DFT results

amorphous InGaZnO4, O atom (bonded to 2 In and 1 Ga; to 2 In, 1 Ga and 1 Zn without the defect; 2.03 Å from the defect) at an O vacancy (charge +2; the missing O was bonded to 3 In and 1 Ga; nearest metals Ga at 2.2 Å, In at 2.2 Å, In at 2.3 Å, In at 2.6 Å and Ga at 3.4 Å); r2SCAN (remark: not checked against measurements; a learned potential made the glass; without the cell's charged background, about 0.2 eV higher per unit of positive charge; with the core hole its sign may differ); initial-state O 1s core-level binding energy shift relative to the O average in the defect-free film: -0.35 eV; O 1s BE shift (initial state only, same atom, defective minus pristine): 0.13 eV